The (100) surface of InGaSSe [Pmn21] (3.9 Å film) was studied in HSE06, where its theoretical smallest direct gap equals 1.952 eV. A sheet of MoSTe [Imm2] (2 layers) was studied in TASK, where its theoretical smallest direct gap equals 1.365 eV.